First-principles data

With r2SCAN+rVV10, we obtain for YSi(111) (Cmcm) grown on CdTe(110) (F-43m) a shortest distance across of 2.59 Å and an interface dipole of -0.74 eV.